Simulation summary

## α-cristobalite SiO2(101) with 4.9 single silanols per nm², gain peak (mostly the bend of CH bonded to two C and Ru) in the infrared difference spectrum (after less before, reacting groups only, field normal to the surface, 20 cm-1 line width) of the step O-H* + RuCpEt(CO)2 → O-Ru(C5H5)(CO)2* + C2H6, 1.6 nm² cell
r²SCAN+rVV10 results
remark: not checked against measurements; the product may have lower forms
infrared intensity gained (per cell, as that of one line of the same height): 6.3 km/mol

## a-InGaZnO4 terminated by OH at an areal density of 6.9 nm⁻², gain peak (mostly the bend of OH bonded to Ga and In; the lower in wavenumber of 2 such) in the infrared difference spectrum (after less before, reacting groups only, field normal to the surface, 20 cm-1 line width) of the step O-H* + O-WF5* → (O)2WF4* + HF (earlier: WF6 binds at O-H and loses F as HF), computational cell 1.2 nm² in area
r²SCAN+rVV10 results
remark: not checked against measurements; one small patch, and a learned potential made the glass; the product may have lower forms
infrared intensity gained (per cell, as that of one line of the same height): 2.5 km/mol

## bare Ag(111), gain peak (mostly the antisymmetric deformation of CH3 bonded to Si) in the infrared difference spectrum (after less before, reacting groups only, field normal to the surface, 20 cm-1 line width) of the step SiMe3(NMe2) → SiMe3* + NMe2*, 1.2 nm² cell
r²SCAN+rVV10 results
remark: not checked against measurements; the product may have lower forms
infrared intensity gained (per cell, as that of one line of the same height): 2.8 km/mol

## clean Si(001)-2×1, gain peak (mostly the As-H stretch of AsH2 bonded to Si) in the infrared difference spectrum (after less before, reacting groups only, field normal to the surface, 20 cm-1 line width) of the step AsH3(g) → AsH2* + H* (at the two atoms of one dimer (bare Si and bare Sn)), 2.4 nm² cell
r²SCAN+rVV10 results
remark: not checked against measurements; the product may have lower forms
infrared intensity gained (per cell, as that of one line of the same height): 3.1 km/mol

## Ru(0001) (clean), gain peak (mostly the antisymmetric C-H stretch of CH3 bonded to N; the higher in wavenumber of 2 such) in the infrared difference spectrum (after less before, reacting groups only, field normal to the surface, 20 cm-1 line width) of the step Hf(NMe2)4 → Hf(NMe2)3* + NMe2*, computational cell 1.0 nm² in area
r²SCAN+rVV10 results
remark: not checked against measurements; the product may have lower forms
infrared intensity gained (per cell, as that of one line of the same height): 7.8 km/mol